Calculated properties

Crystal; Space group; Method; Remark; Result
Li2CdGe; Fm-3m; PET-MAD-S 1.6 (machine-learned potential); without LO-TO splitting; maximum zone-center phonon frequency (no LO-TO splitting) 335 cm^-1
Al4TeSe2S; P3m1; PET-MAD-S 1.6+D3(BJ) (machine-learned potential); -; bulk modulus B 31 GPa